Calculated properties

We ran rev-vdW-DF2 on the dissociation of adsorbed CHC into adsorbed C2 and H on Rh(111) (remark: this method missed its lab check) and found that its energy barrier for the surface reaction from the adsorbed initial state is 1.32 eV.